1. monoclinic hafnium dioxide (P2_1/c), (F_O–V_O) defect complex, charge 0, spin 1/2, on the O site with 4 Hf at a mean 2.20 Å and the O site with 3 Hf at a mean 2.08 Å, about C1 symmetry, nucleus: Hf with 7 O at 2.04 to 2.27 Å, 3.57 Å from the atom with the most spin: r²SCAN on HSE06 geometries net spin on the atom (in its Voronoi cell) 0.009 electrons
2. GaN:Ca,Hf (12.5 and 12.5 cat%, respectively), layered hexagonal structure with the layers fixed flat, unstressed, disorder represented by a single Ga36Ca6Hf6N48 quasirandom cell: r²SCAN+rVV10 effective coordination number of Ga 3.7, mean bond length of Ga 1.975 Å, effective coordination number of Hf 4.6, mean bond length of Hf 2.100 Å, effective coordination number of Ca 4.7, mean bond length of Ca 2.281 Å
3. gas-phase dissociative electron attachment e⁻ + WPhF5 → WPhF4⁻ + F: B2GP-PLYP-D3(BJ)//ωB97X-D3(BJ) (remark: not checked against measurements) thermochemical threshold energy at 0 K 2.11 eV
4. a-Al2O3 slab with 7.2 surface OH per nm², Mo(CO)6 adsorbed on a full inhibitor layer of pivalic acid (bound by tBuCOOH + OH* → C5H9O2* + H2O; 3.6 per nm²), 10 Pa gas pressure, 1.11 nm² cell: transition-state theory on optB88-vdW//r²SCAN+rVV10 (remark: not checked against measurements; one patch of a glass that a learned potential made; the slab has a lower form; with estimated vibrations) log10 of the equilibrium fractional coverage by the intact molecule, ignoring reactions (250 °C) -8.6